Calculated properties

[r2SCAN+rVV10//rev-vdW-DF2] the reaction Ru(dmbd)(CO)3* → Ru(CO)3* + dmbd* on Ru(0001) precovered with 7.5 H per nm², 1.59 nm² cell, dmbd: 2,3-dimethylbutadiene (remark: the same calculation in rev-vdW-DF2 missed its lab check on clean surfaces' barriers; a ligand is bound by another atom than usual; DFT didn't follow the whole path): E_a from the adsorbed reactant = 1.42 eV
[RPBE//rev-vdW-DF2] SiCl3F* -> SiCl2F* + Cl* on RhSi(011) with the MnP structure, Si-terminated, in the b < a < c setting (remark: further bonds break past the saddle; the reactant is unbound in this method, so this means little): E_a from the adsorbed reactant = 1.10 eV
[optB88-vdW//rev-vdW-DF2] the reaction MoO2Cl2* → MoOCl2* + O* on Si-terminated Mo5Si3(110) (remark: the same calculation in rev-vdW-DF2 missed its lab check; the saddle has no imaginary mode on a rigid slab; the barrier may be too low, as DFT didn't follow the whole path; it probably has a faster way to split): E_a from the adsorbed reactant = 0.18 eV, transition-state energy relative to the gas-phase reactant = -2.38 eV
[optB88-vdW//rev-vdW-DF2] B–H bond cleavage in adsorbed BH on Ir(111), leaving B* and H* (remark: the same calculation in rev-vdW-DF2 missed its lab check): E_a from the adsorbed reactant = 0.48 eV
[r2SCAN+rVV10//rev-vdW-DF2] loss of one F atom from adsorbed AlHF2 to the surface, forming AlHF* and F*, on Al-terminated Al3Ta(110) (remark: the same calculation in rev-vdW-DF2 missed its lab check; the top lies below the separated reactants or products): E_a from the adsorbed reactant = 0.78 eV, transition-state energy relative to the gas-phase reactant = -1.61 eV
[optB88-vdW//rev-vdW-DF2] CO2(ads) → CO(ads) + O(ads) on the Pt(111) surface (remark: the same calculation in rev-vdW-DF2 missed its lab check): E_a from the adsorbed reactant = 1.19 eV, transition-state energy relative to the gas-phase reactant = 0.97 eV
[optB88-vdW//rev-vdW-DF2] SiHF(ads) → SiF(ads) + H(ads) on the Mo(111) surface (remark: the same calculation in rev-vdW-DF2 missed its lab check): E_a from the adsorbed reactant = 0.16 eV
[RPBE//rev-vdW-DF2] dissociation of adsorbed cyclo[CH(SiI)CHCHCHCH] into adsorbed Cp and SiI on the Ni-terminated (100) surface of δ-Ni2Si (lattice parameters b < a < c): E_a from the adsorbed reactant = 0.63 eV